DFT results

Compound & Space group & Case & Method & Remark & Defect formation enthalpy ΔH$_{f}$ [eV] \\
\hline
Nb$_{3}$Mo$_{3}$Al$_{2}$C$_{4}$ & P3m1 & neutral aluminum vacancy defect (next to 6 Al and 6 Mo), 48-atom cell, from the pure elements & HSE & doubtful: it includes the strain energy of another functional's geometry & 1.80 \\
Li2ScMnS4 & P2/m & neutral Cu interstitial, 32-atom cell, from the pure elements & AM05 & doubtful: it includes the strain energy of another functional's geometry & 0.58 \\
ScAlNb$_{2}$O$_{8}$ & Cm & neutral niobium vacancy defect (5-fold site), 36-atom cell, from the pure elements & GGA-PBEsol & doubtful: the cell isn't fully relaxed & 17.26 \\
ZnO & R3m & neutral zinc vacancy defect (site 3 of 3), 24-atom cell, O-rich & GGA-PBEsol & - & 2.56 \\
SrNb6Sn6 & P6/mmm & neutral Nb vacancy, 26-atom cell, from the pure elements & GGA-PBEsol & - & 2.24 \\
SrGeN$_{2}$ & I$\bar{4}$2d & neutral germanium antisite on the strontium site, 32-atom cell, from the pure elements & SevenNet-0 (machine-learned potential) & - & 2.83 \\
ZrTaSn$_{2}$S$_{8}$ & P2/m & neutral tin self-interstitial, 24-atom cell, from the pure elements & rVV10 & - & 1.23 \\
Zr2N2O & I4/mmm & neutral N interstitial, 25-atom cell, from the pure elements & GGA-PBEsol & - & 2.54 \\
Ta$_{5}$W$_{4}$Pd & P4/mmm & neutral tantalum vacancy defect (next to 4 Pd, 6 Ta and 4 W), 40-atom cell, from the pure elements & r²SCAN & - & 2.41 \\
TaZnAl$_{2}$ & P4/mmm & neutral tantalum vacancy defect, 32-atom cell, from the pure elements & r²SCAN & - & -0.18 \\
AgAlO$_{2}$ & I$\bar{4}$2d & neutral silver self-interstitial, 32-atom cell, from the pure elements & GGA-PBEsol & - & 3.03 \\
CaIr2In7 & I4/mmm & neutral Ir vacancy, 30-atom cell, from the pure elements & GGA-PBEsol & - & 0.55 \\
Sn$_{3}$Ge$_{12}$Si & Pm & neutral germanium vacancy defect (site 3 of 12), 32-atom cell, from the pure elements & r²SCAN & - & 1.78 \\
BaIrNiAs$_{2}$ & I$\bar{4}$m2 & neutral barium vacancy defect, 25-atom cell, from the pure elements & HSE & doubtful: it includes the strain energy of another functional's geometry & 2.47 \\
Pt$_{3}$Cu & Cmmm & neutral copper vacancy defect, 32-atom cell, Pt-rich & GGA-PBEsol & - & 0.80 \\
InAl$_{3}$P$_{2}$Sb$_{2}$ & P3m1 & neutral antimony antisite on the indium site, 32-atom cell, from the pure elements & PET-OMat-S (machine-learned potential) & - & 1.73 \\